First-principles data

Within ωB97X-D3(BJ), the gas-phase reaction of NbF₅ with Al(N(CH₃)₂)3 giving Nb(N(CH₃)₂)F₄ and Al(N(CH₃)₂)2F by ligand exchange is found to have a reaction entropy at 298 K and 1 bar of 37.0 J/(mol K) and a zero-point contribution to the reaction enthalpy of -0.1 kJ/mol.
the gas-phase abstraction Ru(cymene)(chd) + H → Ru(cyclo[CH2CHCHCHCHCH])(cymene) + H2 (chd: 1,3-cyclohexadiene, cymene: p-cymene) was studied in ωB97X-D3(BJ), where its reaction entropy at 298 K and 1 bar equals 32.0 J/(mol K) and its zero-point contribution to the reaction enthalpy equals -10.1 kJ/mol.
the gas-phase abstraction Ru(CH2CHCHCH2)(PhEt) + OH → Ru(cyclo[C(CHCH3)CHCHCHCHCH])(CH2CHCHCH2) + H2O (PhEt: ethylbenzene) was studied in ωB97X-D3(BJ), where its reaction entropy at 298 K and 1 bar equals 11.3 J/(mol K) and its zero-point contribution to the reaction enthalpy equals -3.5 kJ/mol.
the homogeneous gas reaction MoOCl₃ + SiH₄ → Mo(SiH₃)(OH)Cl₃ (addition route) was studied in ωB97X-D3(BJ), where its reaction entropy at 298 K and 1 bar equals -143.5 J/(mol K) and its zero-point contribution to the reaction enthalpy equals 11.3 kJ/mol.
Within ωB97X-D3(BJ), the gas-phase reaction MoOF4 + SiH3OH → Mo(OSiH3)(OH)F4 (second reactant: a molecular model of a lone silanol, in its smallest model; surface modeled: silica) is found to have a reaction entropy at 298 K and 1 bar of -161.4 J/(mol K) and a zero-point contribution to the reaction enthalpy of 5.5 kJ/mol.
Within ωB97X-D3(BJ), the gas-phase reaction HCl + Si(OCH3)(OSiH3)3 → CH3OH + SiCl(OSiH3)3 (second reactant: a molecular model of a methoxy group; surface modeled: silica) is found to have a reaction entropy at 298 K and 1 bar of 23.2 J/(mol K) and a zero-point contribution to the reaction enthalpy of 8.7 kJ/mol.
the gas-phase silylation SiH(CH3)3 + SiH4 → CH3Si(CH3)2SiH3 + H2 was studied in ωB97X-D3(BJ), where its reaction entropy at 298 K and 1 bar equals -14.3 J/(mol K) and its zero-point contribution to the reaction enthalpy equals -11.8 kJ/mol.
Within ωB97X-D3(BJ), the gas-phase reaction MoOCl4 + C6H5OH → Mo(OC6H5)(OH)Cl4 (second reactant: a molecular model of a phenolic hydroxyl; surface modeled: an oxidised carbon mask, or a resist) is found to have a reaction entropy at 298 K and 1 bar of -170.5 J/(mol K) and a zero-point contribution to the reaction enthalpy of 2.2 kJ/mol.
Within ωB97X-D3(BJ), the gas-phase oxidative addition IrCp + SiH4 → IrH(SiH3)Cp is found to have a reaction entropy at 298 K and 1 bar of -155.5 J/(mol K) and a zero-point contribution to the reaction enthalpy of 9.6 kJ/mol.
Within ωB97X-D3(BJ), the gas-phase reaction HfCl4 + cyclo[NHSiH2NHSiH2] → Hf(cyclo[NSiH2NHSiH2])Cl3 + HCl (second reactant: a molecular model of a silazane ring of two Si; surface modeled: silicon nitride) (remark: a structure keeps a stray imaginary mode) is found to have a reaction entropy at 298 K and 1 bar of -2.3 J/(mol K) and a zero-point contribution to the reaction enthalpy of -10.4 kJ/mol.
the gas-phase reaction Zr(N(CH3)2)4 + cyclo[NHSiH2NHSiH2] → Zr(NHSiH2NHSiH2N(CH3)2)(N(CH3)2)3 (second reactant: a molecular model of a silazane ring of two Si; surface modeled: silicon nitride) was studied in ωB97X-D3(BJ) (remark: the new group bends back onto the metal, which a surface may not allow; a structure keeps a stray imaginary mode), where its reaction entropy at 298 K and 1 bar equals -206.3 J/(mol K) and its zero-point contribution to the reaction enthalpy equals 13.3 kJ/mol.
Within ωB97X-D3(BJ), the gas-phase reaction Hf(CH3O)3Cp + cyclo[OSiH2OSiH2OSiH2] → Hf(OSiH2OSiH2OSiH2(cyclo[CHCHCHCHCH]))(CH3O)3 (second reactant: a molecular model of a siloxane ring of three Si; surface modeled: silica) (remark: the new group bends back onto the metal, which a surface may not allow) is found to have a reaction entropy at 298 K and 1 bar of -176.9 J/(mol K) and a zero-point contribution to the reaction enthalpy of 1.4 kJ/mol.
gas-phase abstraction from WO₂Cl₂ by CH₃ to form WO₂Cl and CH₃Cl was studied in ωB97X-D3(BJ), where its reaction entropy at 298 K and 1 bar equals 23.2 J/(mol K) and its zero-point contribution to the reaction enthalpy equals 16.0 kJ/mol.
Within ωB97X-D3(BJ), the metathesis reaction IrH(CO)₄ + Al(CH₃)₃ → Ir(CH₃)(CO)₄ + AlH(CH₃)₂ in the gas phase is found to have a reaction entropy at 298 K and 1 bar of -0.9 J/(mol K) and a zero-point contribution to the reaction enthalpy of 0.5 kJ/mol.
Within ωB97X-D3(BJ), the metathesis reaction SiH(CH₃)₃ + Al(CH₃)₃ → Si(CH₃)₄ + AlH(CH₃)₂ in the gas phase is found to have a reaction entropy at 298 K and 1 bar of -12.5 J/(mol K) and a zero-point contribution to the reaction enthalpy of -0.9 kJ/mol.
Within ωB97X-D3(BJ), the gas-phase reaction Cu(acac) + H₂ → CuH₂(acac) (acac: acetylacetonate) (remark: a species has a lower, rearranged form; a species is a high-lying triplet, not what would really form) is found to have a reaction entropy at 298 K and 1 bar of -86.4 J/(mol K) and a zero-point contribution to the reaction enthalpy of 0.0 kJ/mol.